Sr2HfAlO6 (Fm-3m), Ca substituting for Sr, 1 in 8; MS-B86bl; density of states within about 0.4 eV of the Fermi energy 0.462 states/eV per atom
Ta14AuS2 (R-3), Te substituting for S, 1 in 4; r2SCAN+SOC; density of states within about 0.4 eV of the Fermi energy 0.630 states/eV per atom
CaPtSi (Pnma); r2SCAN-L; density of states within about 0.4 eV of the Fermi energy 0.441 states/eV per atom
CoNi2Cu2Al5 (P4mm), Mn incorporated on the Cu sublattice (next to 8 Al, 5 Cu and 1 Ni), 1 in 8; PBEsol; density of states within about 0.4 eV of the Fermi energy 0.416 states/eV per atom; spin polarisation in the vicinity of the Fermi level -0.74 %; highest spin moment of any atom 1.105 Bohr magnetons
Mg2Rh6C (Fm-3m); r2SCAN+SOC; density of states within about 0.4 eV of the Fermi energy 0.722 states/eV per atom
CoPt2Ni9 (P-3m1); r2SCAN+rVV10; density of states within about 0.4 eV of the Fermi energy 0.918 states/eV per atom; spin polarisation in the vicinity of the Fermi level -66.52 %; highest spin moment of any atom 2.006 Bohr magnetons
Co7PdNi2 (P3m1); LDA; density of states within about 0.4 eV of the Fermi energy 1.111 states/eV per atom; spin polarisation in the vicinity of the Fermi level -52.69 %; highest spin moment of any atom 1.652 Bohr magnetons
Zr2Mo2C3 (R3m), neutral Mo vacancy (3-fold site), 28-atom cell; HSE06; density of states within about 0.4 eV of the Fermi energy 0.399 states/eV per atom
Hf3TaS7Se (P3m1), Br incorporated on the S sublattice (site 4 of 7), 1 in 28; BEEF-vdW (remark: doubtful: the average over energy may be far from the value at the Fermi level itself, and can even change the other way); density of states within about 0.4 eV of the Fermi energy 0.171 states/eV per atom
Ta2WV3C6 (P-1); HSE06; density of states within about 0.4 eV of the Fermi energy 0.347 states/eV per atom
Sc6P2As3Sb (C2/m); HSE06; density of states within about 0.4 eV of the Fermi energy 0.094 states/eV per atom
ordered V6Zn1.5Hg0.5N (I4mm); PBEsol; density of states within about 0.4 eV of the Fermi energy 0.821 states/eV per atom; energy relative to the composition-weighted average of V6Zn2N and V6Hg2N in their P4/mmm forms -5.577 meV/atom
Zr5Si2As (Fmmm); LDA; density of states within about 0.4 eV of the Fermi energy 0.838 states/eV per atom
La4SbSe3 (Pmmm); r2SCAN; density of states within about 0.4 eV of the Fermi energy 0.573 states/eV per atom
Ba2Ti6O13 (C2/m); SOGGA11; density of states within about 0.4 eV of the Fermi energy 0.328 states/eV per atom
Mg2YAg (Cmcm), neutral Y on the Mg site, 32-atom cell; PBEsol; density of states within about 0.4 eV of the Fermi energy 0.684 states/eV per atom
NbW2B6 (R-3m); r2SCAN; density of states within about 0.4 eV of the Fermi energy 0.327 states/eV per atom; energy relative to the composition-weighted average of NbB2 and WB2 in their P6/mmm forms -24.35 meV/atom
ThFe2Ge2 (I4/mmm), Bi incorporated on the Ge sublattice, 1 in 10; HSE06; density of states within about 0.4 eV of the Fermi energy 0.378 states/eV per atom
SrLa2InN (P2/m), Al incorporated on the In sublattice, 1 in 6; HSE03; density of states within about 0.4 eV of the Fermi energy 0.451 states/eV per atom
Rb2TcCl6 (rubidium hexachlorotechnetate(IV)) (Fm-3m), S incorporated on the Cl sublattice, 1 in 24; r2SCAN; density of states within about 0.4 eV of the Fermi energy 0.758 states/eV per atom
Hf2TiMoN2 (Amm2), S incorporated on the N sublattice (next to 4 Hf, 1 Mo and 1 Ti), 1 in 8; HISS; density of states within about 0.4 eV of the Fermi energy 0.366 states/eV per atom
Pt3Se4Te2 (R3), As incorporated on the Te sublattice (site 2 of 2), 1 in 8; r2SCAN+D3(BJ); density of states within about 0.4 eV of the Fermi energy 0.250 states/eV per atom
kappa-Co3AlC (Pm-3m), Si substituting for Al, 12.5% Si; HSE06; density of states within about 0.4 eV of the Fermi energy 0.319 states/eV per atom
Cu3Au-type Ni3Sn; LDA (remark: doubtful: the average over energy may be far from the value at the Fermi level itself, and can even change the other way); density of states within about 0.4 eV of the Fermi energy 0.880 states/eV per atom